formula & system & method & remark & E$_{th}$ (thermochemical, 0 K) [eV] \\
\hline
gas-phase dissociative ionization e⁻ + IrCp(CO)(py) → IrCp(py) + CO⁺ + 2 e⁻ & py: pyridine & PBE0-D3(BJ)//ωB97X-D3(BJ) & not checked against measurements & 15.34 \\